Computed values

r2SCAN gives Hf5Pt3 in P6_3/mcm, #193 a net magnetic moment μ of 0.00 μ_B/atom.

r2SCAN gives Rh3IrAl4 in P4/mmm a net magnetic moment μ of 0.00 μ_B/atom.

r2SCAN predicts that Mn3Co2Rh4Ge3 in P-3m1, #164 has a net magnetic moment μ of 1.26 μ_B/atom.

r2SCAN+D4 predicts that AsOCl3 in P2_1/m, #11 has a net magnetic moment μ of 0.00 μ_B/atom.

r2SCAN+rVV10 predicts that ThOsO4Cl4 in F-43m has a net magnetic moment μ of 0.00 μ_B/atom.

r2SCAN+rVV10 predicts that Cs2SeBr6 in Fm-3m has a net magnetic moment μ of 0.00 μ_B/atom.

PBE gives LuCrO4 in I41/amd a net magnetic moment μ of 0.17 μ_B/atom.

r2SCAN+U gives Rb3Mn3O2F8 in Amm2, #38 (remark: the magnetic order is undecided) a net magnetic moment μ of 0.25 μ_B/atom.

PBE predicts that Cs6CdP2Te in R-3m, #166 has a net magnetic moment μ of 0.00 μ_B/atom.

PBE predicts that Mn3Ni4Cu2Al3 in Immm has a net magnetic moment μ of 0.97 μ_B/atom.

r2SCAN predicts that CaCeO3 in Pnma has a net magnetic moment μ of 0.00 μ_B/atom.

r2SCAN predicts that AcPdSb in F-43m has a net magnetic moment μ of 0.00 μ_B/atom.

r2SCAN gives EuSn in Cmcm, #63 a net magnetic moment μ of 3.58 μ_B/atom.

PBEsol predicts that Ac2CuGa in Fm-3m, #225 has a net magnetic moment μ of 0.00 μ_B/atom.

r2SCAN predicts that Lu2Be3Si3C6 in P31m, #157 has a net magnetic moment μ of 0.00 μ_B/atom.

r2SCANh predicts that SrTi(BO3)2 in R-3, #148 has a net magnetic moment μ of 0.00 μ_B/atom.

PBE predicts that Ta9Rh2B8 in Immm has a net magnetic moment μ of 0.00 μ_B/atom.

PBE gives Ba2OTe in P4/nmm, #129 a net magnetic moment μ of 0.00 μ_B/atom.

r2SCAN gives CuMnSe2 in Pna2_1, #33 a net magnetic moment μ of 1.00 μ_B/atom.

PBE gives Na3La2(BO3)3 in Amm2, #38 a net magnetic moment μ of 0.00 μ_B/atom.

r2SCAN gives Cs2Ag2F13 in C2, #5 a net magnetic moment μ of 0.06 μ_B/atom.

r2SCAN gives CoNi in R-3m, #166 a net magnetic moment μ of 1.27 μ_B/atom. As measured, Co0.5Ni0.5 (alloy, fcc, Fm-3m) has a saturation moment per atom of 1.173 μB (298 K).

PBE gives Ba6Fe3Ge5Te5 in R-3m a net magnetic moment μ of 0.30 μ_B/atom.

r2SCAN predicts that PdBi in R3, #146 has a net magnetic moment μ of 0.00 μ_B/atom.

r2SCAN predicts that ZrO2 in C2/m has a net magnetic moment μ of 0.00 μ_B/atom.

r2SCAN predicts that SmPtSb in P63mc (remark: 4f moments left out) has a net magnetic moment μ of 0.00 μ_B/atom.

r2SCAN gives NiO2 in Pnnm a net magnetic moment μ of 0.00 μ_B/atom.

r2SCAN+U gives Rb3Co2O5 in C2/m a net magnetic moment μ of 0.00 μ_B/atom.

HSEsol predicts that orthorhombic thallium monofluoride in Pbcm, #57 has a net magnetic moment μ of 0.00 μ_B/atom.

PBE predicts that ZrPdSi in Pnma, #62 has a net magnetic moment μ of 0.00 μ_B/atom.

PBE gives YTiSi in Pnma, #62 a net magnetic moment μ of 0.36 μ_B/atom.

r2SCAN predicts that CsAgF4 in P-62m has a net magnetic moment μ of 0.00 μ_B/atom.